Task: estimate the DFT-r2SCAN result for a neutral N vacancy in C₃N₆Na₅ (Im3̄m, No. 229) (28 atoms/cell) (remark: doubtful: the average over energy may be far from the value at the Fermi level itself, and can even change the other way).
Answer: N(E) within ~0.4 eV of EF 0.212 states/eV per atom